Simulation summary

| crystal | system | functional | remark | result |
|---|---|---|---|---|
| CCHCHC(O)CHC adsorbed on Ru(10-15) | - | rev-vdW-DF2 | - | q_ads (Bader) -1.56 e; change in work function due to adsorption of one adsorbate per 1.35 nm² -0.11 eV; highest harmonic wavenumber of the adsorbate 3033 1/cm |
| bare Cu(111) slab | reaction Hf(OiPr)4 → C12H27HfO4* + H* (by C-H scission; Hf(OiPr)4 = tetraisopropoxohafnium) at a full inhibitor layer of aniline (bound by aniline → C6H6N* + ½ H2; 5.4 per nm²), 1.48 nm² surface unit cell | r2SCAN+rVV10 | not checked against measurements; a higher saddle may lie on the way; a surface atom is drawn up, over an unknown barrier; an unconfirmed saddle; the inhibitors move aside, over an unknown barrier | transition-state energy relative to the separated reactants 1.96 eV; ETS − EIS, with the adsorbed state as initial state (IS) 2.77 eV; change in transition-state energy on inhibition, inhibited minus uninhibited, most favourable site on each surface 2.98 eV |